Calculated properties

Task: estimate the PBEsol result for Cd3Zn3C2Te2 (space group Cmm2).
Answer: density of states within about 0.2 eV of the Fermi level 0.236 states/eV per atom

Task: estimate the r2SCAN result for FeCoTe2 (space group Imm2).
Answer: density of states within about 0.2 eV of the Fermi level 0.589 states/eV per atom, spin polarisation near the Fermi level -16.28 % and largest spin moment on one atom 2.278 μB

Q: What does PBEsol give for Ti (space group Im-3m)?
A: The density of states within about 0.2 eV of the Fermi level is 2.163 states/eV per atom and the mean Fermi velocity is 3.080 10⁵ m/s.

Task: estimate the LDA result for InGa₂As₂Sb (space group P3m1) (+2% biaxial strain parallel to (10-10)) (remark: doubtful).
Answer: density of states within about 0.2 eV of the Fermi level 0.032 states/eV per atom

Task: estimate the PBE result for CoNi2Si6 (space group P-3m1) (-0.5% biaxial strain in the (0001) plane).
Answer: density of states within about 0.2 eV of the Fermi level 0.197 states/eV per atom, energy relative to the unstrained cell 0.739 meV/atom and mean in-plane stress, positive in tension -1.703 GPa

Q: What does r2SCAN give for fluorite-type PtSn₂ (-1.6% biaxial strain parallel to (001))?
A: The density of states within about 0.2 eV of the Fermi level is 0.298 states/eV per atom and the mean Fermi velocity is 9.569 10⁵ m/s.

Q: What does PBE give for ordered Ga₀.₆Al₀.₄P₀.₆Sb₀.₄ (space group R3m) (remark: doubtful)?
A: The density of states within about 0.2 eV of the Fermi level is 0.028 states/eV per atom.

Q: What does PBE give for Nb₂V₃Mo₃ (space group Pmm2)?
A: The density of states within about 0.2 eV of the Fermi level is 1.030 states/eV per atom.

Q: What does r2SCAN give for Pb5C3Ge2 (space group P3m1) (at 1.5 GPa)?
A: The density of states within about 0.2 eV of the Fermi level is 0.199 states/eV per atom.

Q: What does r2SCAN give for TiMoRu₃Ir₃ (space group P4mm)?
A: The density of states within about 0.2 eV of the Fermi level is 0.787 states/eV per atom.

Q: What does r2SCAN give for L10 NiFe (space group P4/mmm) (relaxed from P4/mmm)?
A: The density of states within about 0.2 eV of the Fermi level is 0.624 states/eV per atom, the mean Fermi velocity is 4.904 10⁵ m/s, the spin polarisation near the Fermi level is -52.83 % and the largest spin moment on one atom is 2.930 μB.
Measurements on Fe0.5Ni0.5 (alloy, Fm-3m) find an ordered moment of 2.6 μB (for Fe, neutron diffraction and magnetometry).

Q: What does PBE give for In₃Bi (space group Fm-3m)?
A: The density of states within about 0.2 eV of the Fermi level is 0.525 states/eV per atom.